First-principles data

- CsScS2O8 [P-3m1, No. 164]: LDA lowest optical phonon at the zone centre (negative if imaginary) -74.71 cm⁻¹, mean electronic relative permittivity 2.733, long-wavelength refractive index (mean over directions) 1.653, birefringence (extraordinary less ordinary index) -0.043 [measured: CsScS2O8 (trigonal, anhydrous alum type, P321): refractive index 1.563 (single crystal, at 589 nm, along c)]
- In7As3Sb4 [R3m, No. 160]: r2SCAN+D3(BJ) (remark: doubtful: it includes the strain energy of another functional's geometry) formation energy -0.25 eV/atom